Rh6In2N [No. 225] by DFT (r2SCAN) → elastic constant C11 304 GPa, elastic constant C12 181 GPa, elastic constant C44 110 GPa
Y4FeGa [No. 2] by DFT (r2SCAN) → elastic constant C11 73.7 GPa, elastic constant C12 34.8 GPa, elastic constant C13 28.0 GPa, elastic constant C22 75.0 GPa, elastic constant C23 42.3 GPa, elastic constant C33 77.7 GPa